Calculated properties

PET-OMAD-S (machine-learned potential) gives InS (space group P6_3/mmc) (remark: doubtful: it includes the strain energy of another functional's geometry) an E_form of -0.53 eV per atom. Measurements on InS (Pnnm) find a formation enthalpy of -138.1 kJ/mol, or -0.7157 eV/atom (298.15 K).